First-principles data

Within DFT-LDA, RbScF$_{2}$BrCl [I4/mmm, no. 139] is found to have an energy of mixing from RbScF2Cl2 and RbScF2Br2 in the P4/mmm structure of 5.585 meV/atom.